First-principles data

BEEF-vdW on rev-vdW-DF2 geometries gives an ordered monolayer of the carboxylic acid C3H6O2 (R-COOH → RCOO* + H*, R = ethyl, H* on a surface anion) on bare α-Al2O3(0001) (remark: not checked against measurements; a small difference, which magnifies errors; at one density or more, a surface atom has sunk, which raises the work function, and another form may be as low) a differential reaction energy per molecule from 2.56 to 3.41 molecules/nm² (negative = favorable) of -2.2 eV and a differential reaction energy per molecule from 3.41 to 5.11 molecules/nm² (negative = favorable) of -1.7 eV.
DFT (PBEsol) gives the band of the antisymmetric deformation of SiH3 bonded to Ge (2 modes per cell) at the reacting site after the step SiH4(g) → SiH3* + H* (at neighbouring atoms of two dimers in one row (bare Ge and bare Ge)) on adsorbate-free Si(001)-(2x1) (2.4 nm² cell) (remark: not checked against measurements; the product may have lower forms) an infrared intensity per cell for polarization perpendicular to the surface of 0.6 km/mol.